First-principles data

Formula  Symmetry  Case  Functional  Remark  Result
alpha-quartz SiO2  P3221  Zr on Si's site next to interstitial Li, in its lowest form at each charge  r2SCAN  not checked against measurements  relaxation volume (charge 0) 43.0 Å³
wurtzite AlN  P63mc  Ca on Al's site next to Ti on Al's site, in its lowest form at each charge  HSE06  not checked against measurements  relaxation volume (charge +1, Fermi level at the valence band top) 14.6 Å³; relaxation volume (charge +1, Fermi level at the conduction band bottom) 21.6 Å³; slope of the formation energy with tensile biaxial strain in the (001) plane (charge +1, Fermi level at the valence band top) -249 meV/%; slope of the formation energy with tensile strain under uniaxial stress along [100] (charge +1, Fermi level at the valence band top, minimum over orientations) -99 meV/%; slope of the formation energy with tensile strain under uniaxial stress along [100] (charge +1, Fermi level at the valence band top, maximum over orientations) -82 meV/%
rutile GeO₂  No. 136  As_Ge–N_O, in its lowest form at each charge  r2SCAN  not checked against measurements  relaxation volume (charge 0) 0.9 Å³; slope of the formation energy with tensile biaxial strain in the (001) plane (charge 0) -26 meV/%; slope of the formation energy with tensile strain under uniaxial stress along [100] (charge 0) -7 meV/%